compound  symmetry  method  result
Ti-Ag-Au compound TiAgAu  P4/nmm  DFT (r2SCAN)  unscreened Drude plasma energy 4.20 eV; minimum unscreened plasma energy over polarizations 2.95 eV; lowest plasmon energy ħω_pl 11.40 eV; plasmonic quality factor −ε_1/ε_2 at 633 nm 0.42; solar absorptance of an opaque sample 38 %; T_vis of a 10 nm film 22 %
H1 Na2 O5 P1 Zn1  P2_1/c  r2SCAN shifted to the HSE06 gap  n(589 nm) at 27° from c 1.56; index of refraction at 589 nm along a principal axis tilted 12° from a 1.57; index of refraction for b-polarized light (589 nm) 1.58
Ti2WO6  C2/m  r2SCAN+U  elastic stiffness C11 402 GPa; elastic stiffness C12 180 GPa; elastic stiffness C13 179 GPa; elastic stiffness C22 437 GPa; elastic stiffness C23 159 GPa; elastic stiffness C33 288 GPa
Bi1 F7 Si1  P2_1  DFT (r2SCAN)  electron effective mass 1.30 m_e
yttrium zirconium antimonide (Y2ZrSb3)  I4/mmm  r2SCAN+rVV10  first-neighbor distance r(Zr–Sb) 2.94 Å; first-neighbor distance r(Y–Sb) 3.03 Å
titanium platinum carbide (Ti4PtC2)  Cmcm  DFT (r2SCAN)  EFG V_zz (C) 0.16 ×10²¹ V/m²; C-site field-gradient asymmetry parameter 0.90
In-Ga compound In2Ga3  R-3m  DFT (r2SCAN)  hyperbolic bandwidth 0.00 eV; interband ε_2 averaged over 800–2500 nm 113
Cl2 Cr1 H12 I1 N4  C2/m  r2SCAN+U+rVV10  first-neighbor distance r(N–H) 1.02 Å; first-neighbor distance r(Cr–N) 2.08 Å; first-neighbor distance r(Cr–Cl) 2.34 Å; first-neighbor distance r(H–I) 2.74 Å